1. AlGa4Ir in I4/mcm, No. 140: PET-MAD-S 1.6 (machine-learned potential) (remark: without LO-TO splitting) highest phonon wavenumber at q = 0 (without LO–TO splitting) 443 1/cm
2. TaCoSi in F-43m: SevenNet-l3i5 (machine-learned potential) (remark: without LO-TO splitting) highest phonon wavenumber at q = 0 (without LO–TO splitting) 312 1/cm
3. CuGaPd2 in P4/mmm, No. 123: PET-OMat-S (machine-learned potential) (remark: without LO-TO splitting) highest phonon wavenumber at q = 0 (without LO–TO splitting) 215 1/cm
4. Co6IrPt5 in Cmmm, No. 65: SevenNet-l3i5 (machine-learned potential) (remark: without LO-TO splitting) highest phonon wavenumber at q = 0 (without LO–TO splitting) 288 1/cm
5. CoFe2Ni2Pt3 in R3m, No. 160: EAM (force field) (remark: without LO-TO splitting) highest phonon wavenumber at q = 0 (without LO–TO splitting) 286 1/cm
6. ClGaH4Na2O4 in P4/nmm, No. 129: GGA-PBEsol (remark: without LO-TO splitting) highest phonon wavenumber at q = 0 (without LO–TO splitting) 3499 1/cm
7. Co3Pt2 in P-3m1, No. 164: EAM (force field) (remark: without LO-TO splitting) highest phonon wavenumber at q = 0 (without LO–TO splitting) 268 1/cm
8. O2Y2Zr in I4/mmm, No. 139: r²SCAN (remark: without LO-TO splitting) highest phonon wavenumber at q = 0 (without LO–TO splitting) 570 1/cm
9. TaAl6 in C2/m: EAM (force field) (remark: without LO-TO splitting) highest phonon wavenumber at q = 0 (without LO–TO splitting) 289 1/cm
10. Ni2ReRh5 in I4/mmm, No. 139: PET-OMat-S (machine-learned potential) (remark: without LO-TO splitting) highest phonon wavenumber at q = 0 (without LO–TO splitting) 236 1/cm
11. Mg2O6SbSc in R3, No. 146: BEEF-vdW (remark: without LO-TO splitting) highest phonon wavenumber at q = 0 (without LO–TO splitting) 677 1/cm
12. BaLuCuAlO5 in P4mm: MACE-MPA-0 (machine-learned potential) (remark: without LO-TO splitting) highest phonon wavenumber at q = 0 (without LO–TO splitting) 722 1/cm
13. C6H4ClNO2 in P1, No. 1, at a pressure of 4 GPa: rVV10 (remark: without LO-TO splitting) highest phonon wavenumber at q = 0 (without LO–TO splitting) 3164 1/cm
14. AgAlCl6FrK in F-43m, No. 216: PET-MAD-S 1.6 (machine-learned potential) (remark: without LO-TO splitting) highest phonon wavenumber at q = 0 (without LO–TO splitting) 311 1/cm
15. CGe6Si6Ta in Cm, No. 8: PET-OMAD-S (machine-learned potential) (remark: without LO-TO splitting) highest phonon wavenumber at q = 0 (without LO–TO splitting) 669 1/cm
16. As3Ga2In2Sb in Fmm2, No. 42: SevenNet-0 (machine-learned potential) (remark: without LO-TO splitting) highest phonon wavenumber at q = 0 (without LO–TO splitting) 206 1/cm
17. PbZn3Te4 in I-42m: GGA-PBEsol (remark: without LO-TO splitting) highest phonon wavenumber at q = 0 (without LO–TO splitting) 187 1/cm
18. Cd2TiZn in P4/mmm, No. 123: SevenNet-l3i5 (machine-learned potential) (remark: without LO-TO splitting) highest phonon wavenumber at q = 0 (without LO–TO splitting) 209 1/cm
19. NaPdSr3 in I4mm, No. 107: PET-MAD-S 1.6 (machine-learned potential) (remark: without LO-TO splitting) highest phonon wavenumber at q = 0 (without LO–TO splitting) 150 1/cm
20. FeIr2Mo in Pmmm, No. 47: SevenNet-0 (machine-learned potential) (remark: not the ground state; without LO-TO splitting) highest phonon wavenumber at q = 0 (without LO–TO splitting) 215 1/cm
21. ZrTiSi2 in Pmm2: PET-MAD-S 1.6 (machine-learned potential) (remark: without LO-TO splitting) highest phonon wavenumber at q = 0 (without LO–TO splitting) 386 1/cm
22. CoMoTiW in Imm2, No. 44: GGA-PBEsol (remark: without LO-TO splitting) highest phonon wavenumber at q = 0 (without LO–TO splitting) 287 1/cm
23. Au2Pb2ScY in P3m1, No. 156: PET-MAD-S 1.6 (machine-learned potential) (remark: without LO-TO splitting) highest phonon wavenumber at q = 0 (without LO–TO splitting) 183 1/cm
24. NbO4Y in I41/amd, No. 141: MACE-MPA-0 (machine-learned potential) (remark: without LO-TO splitting) highest phonon wavenumber at q = 0 (without LO–TO splitting) 873 1/cm; vs experiment: NbO4Y (M fergusonite (monoclinic), C2/c): highest zone-centre phonon = 832 cm⁻¹ (Raman-active modes only, Raman spectroscopy)